one Ag atom on free-standing graphene with a trivacancy
functional: HSE06+rVV10 on r2SCAN+rVV10 geometries
remark: not checked against measurements; leaving the opening costs more
ΔE‡ for passage through the sheet from the most stable site: 1.13 eV

single Ru atom on freestanding GaSe monolayer with one Se vacancy in the top Se layer
functional: r2SCAN+rVV10
remark: not checked against measurements; the highest hop lies on one face, not in the crossing; assumes that the spin changes freely; leaving the opening costs more
ΔE‡ for passage through the sheet from the most stable site: 5.35 eV

one Bi atom on a free-standing 1H-MoS$_2$ sheet with an isolated Mo vacancy
functional: HSE06+rVV10 on r2SCAN+rVV10 geometries
remark: not checked against measurements; assumes that the spin changes freely; leaving the opening costs more
ΔE‡ for passage through the sheet from the most stable site: 2.08 eV

single Ir atom on freestanding h-BN monolayer with a 21.8° tilt grain boundary of pentagon-heptagon (5-7) pairs containing N-N bonds
functional: RPBE on r2SCAN+rVV10 geometries
remark: not checked against measurements; the highest hop lies on one face, not in the crossing
ΔE‡ for passage through the sheet from the most stable site: 2.13 eV

single Mo atom on freestanding GaS monolayer with one S vacancy in the top S layer
functional: RPBE on r2SCAN+rVV10 geometries
remark: not checked against measurements; assumes that the spin changes freely
ΔE‡ for passage through the sheet from the most stable site: 4.00 eV

Rh on free-standing 1L h-BN with an H-passivated single-ring hexavacancy, one H on each of its 6 edge atoms
functional: RPBE on r2SCAN+rVV10 geometries
remark: not checked against measurements; leaving the opening costs more
ΔE‡ for passage through the sheet from the most stable site: 0.72 eV

one tantalum atom on an unsupported, defect-free monolayer of 1H-WS$_2$
functional: r2SCAN+rVV10
remark: not checked against measurements; assumes that the spin changes freely; a lower state that displaces an atom of the sheet isn't counted
ΔE‡ for passage through the sheet from the most stable site: 2.54 eV

one Nb atom on a free-standing 1H-WSe$_2$ sheet with an isolated W vacancy
functional: RPBE on r2SCAN+rVV10 geometries
remark: not checked against measurements; leaving the opening costs more
ΔE‡ for passage through the sheet from the most stable site: 7.69 eV